First-principles data

SnInBiTe4, two-dimensional (2D) nanosheet
functional: r2SCAN+D3(BJ)
remark: doubtful
EA: 4.89 eV